Relaxed structures from a DFT study of the reaction MoO2Cl2* → MoOCl2* + O* on Si-terminated Mo3Si(110) precovered with 5.9 I per nm²

They can include metastable forms and reference structures, such as a clean host or a free molecule. Learned potentials proposed many of the starting structures, and made any amorphous part.

A slab (I8Mo48Si24), relaxed in rev-vdW-DF2 with the first 32 atoms held:
80
Lattice="11.9807 0 0 -3.9936 11.2955 0 0 0 22.5" pbc="T T F"
Si 5.99 0 6
Si 9.984 1.412 6
Si 1.997 2.824 6
Si 5.99 4.236 6
Si -1.997 5.648 6
Si 1.997 7.06 6
Si 5.99 8.472 6
Si -1.997 9.884 6
Mo 0.499 0.706 6.865
Mo 3.494 0.706 6.865
Mo -0.499 3.53 6.865
Mo 8.486 3.53 6.865
Mo 4.493 6.354 6.865
Mo 7.488 6.354 6.865
Mo 0.499 9.178 6.865
Mo 3.494 9.178 6.865
Mo 7.987 0.706 7.729
Mo 5.99 2.118 7.729
Mo 3.994 3.53 7.729
Mo 1.997 4.942 7.729
Mo 0 6.354 7.729
Mo -1.997 7.766 7.729
Mo 7.987 9.178 7.729
Mo 5.99 10.589 7.729
Mo 1.498 2.118 8.594
Mo 10.483 2.118 8.594
Mo 6.489 4.942 8.594
Mo 9.485 4.942 8.594
Mo 2.496 7.766 8.594
Mo 5.491 7.766 8.594
Mo -1.498 10.589 8.594
Mo 1.498 10.589 8.594
Si 3.989 1.418 9.436
Si 7.976 2.829 9.438
Si 0.003 4.235 9.438
Si 7.979 7.062 9.447
Si 0.001 8.463 9.438
Si 3.997 9.883 9.44
Si 7.979 11.293 9.435
Si 3.995 5.649 9.451
Mo 9.421 0.623 10.319
Mo 6.544 0.796 10.317
Mo 5.415 3.454 10.332
Mo 2.561 3.634 10.34
Mo 1.454 6.259 10.323
Mo -1.453 6.445 10.319
Mo -2.555 9.091 10.312
Mo 6.541 9.256 10.325
Mo 1.992 0.699 11.105
Mo 0.003 2.119 11.117
Mo 9.982 3.526 11.116
Mo 7.995 4.95 11.123
Mo 5.987 6.353 11.147
Mo 2 9.181 11.1
Mo -0.004 10.58 11.121
Mo 3.986 7.756 11.161
Mo 4.38 1.903 12.122
Mo 7.622 2.271 12.112
Mo 0.4 4.754 12.123
Mo -0.424 7.949 12.116
Mo 4.391 10.416 12.138
Mo 7.613 10.753 12.111
Mo 8.395 7.606 12.166
Mo 3.607 5.153 12.274
Si 6.016 0.035 12.683
Si 9.934 1.386 12.691
Si 2.018 2.87 12.695
Si 5.951 4.219 12.684
Si -1.982 5.712 12.701
Si 1.941 7.047 12.692
Si 6.015 8.536 12.709
Si -2.067 9.813 12.671
I 11.27 0.452 14.822
I 3.288 1.729 14.789
I 7.178 3.282 14.806
I -0.752 4.596 14.787
I 0.578 8.081 14.794
I 7.349 7.643 14.871
I 3.485 10.549 14.851
I 3.716 5.505 15.026
